Computed values

compound & symmetry & case & theory & result & lab value \\
\hline
MnSb & P63/mmc & (11-20) surface, 8.0 Å film & PBEsol & magnetization M 1.60 μB/atom & - \\
2H delafossite copper gallium oxide & - & - & HSE06 & calculated bandgap energy 2.25 eV & CuGaO2 (phase not stated): optical gap = 3.6 eV (direct absorption edge, at F and L points) \\